Q: What does DD-PBE0 on HSE06 geometries give for a nearest-neighbor La<sub>Hf</sub>–V<sub>O</sub> pair in m-HfO<sub>2</sub> (charge -2, spin 1/2, on the O site with 3 Hf at a mean 2.08 Å, about C1 symmetry, nucleus: Hf with 6 O at 2.13 to 2.44 Å, with the most spin) (remark: hardly checked against measurements for such a metal; the orbital term is left out, and may be large; the isotropic part lacks core polarization)?
A: The Hf-177 isotropic HFCC is 85.0 MHz and the axial part (A∥ − A<sub>iso</sub>)/2 of the ¹⁷⁷Hf hyperfine tensor is -9.16 MHz.

Q: What does DD-PBE0 on HSE06 geometries give for the point defect C<sub>O</sub> in HfO<sub>4</sub>Zr [Pc] (polar orthorhombic phase, Hf and Zr in alternate (001) planes, charge +1, spin 1/2, on the O site with 2 Hf and 2 Zr at a mean 2.19 Å, about C1 symmetry, nucleus: Hf with 6 O at 2.06 to 2.25 Å and 1 C at 2.36 Å, 2.36 Å from the atom with the most spin) (remark: this charge is never the stable one; the isotropic part lacks core polarization)?
A: The Hf-177 isotropic HFCC is 75.8 MHz and the axial part (A∥ − A<sub>iso</sub>)/2 of the ¹⁷⁷Hf hyperfine tensor is 7.66 MHz.

Task: estimate the PBEsol on HSE06 geometries result for the point defect N<sub>O</sub> in HfO<sub>4</sub>Si [I4<sub>1</sub>/amd] (charge +2, spin 1/2, about C1 symmetry, nucleus: Hf with 8 O at 2.03 to 2.49 Å, 3.4 Å from the atom with the most spin) (remark: a lower, rearranged state exists; the isotropic part lacks core polarization).
Answer: Hf-177 isotropic HFCC 5.45 MHz and axial part (A∥ − A<sub>iso</sub>)/2 of the ¹⁷⁷Hf hyperfine tensor 1.19 MHz